Calculated properties

When Y3Al3Si2 in No. 63 is calculated with r²SCAN, the average volume per atom is 21.6 A^3/atom.
When Y2PdGa in No. 38 is calculated with r²SCAN, the average volume per atom is 23.1 A^3/atom.
When Sr2LaAg3 in No. 65 is calculated with r²SCAN, the average volume per atom is 29.1 A^3/atom.
When Li3Ru2O6 in No. 12 is calculated with r²SCAN, the average volume per atom is 9.6 A^3/atom.